Computed values

an N vacancy with added H near the interface of Al2O3 on GaN(0001), 0.9 Å into the GaN from interface 2, the N face, (000-1), of GaN against Al2O3 / r²SCAN (remark: one site in one model; includes a wider rearrangement of the stack; the passivant doesn't stay bonded at the defect; an unsure charge correction; not checked against measurements) / E_bind(H) w.r.t. H_i 5.1 Å into GaN, positive if bound, E_F = E_midgap of GaN 0.90 eV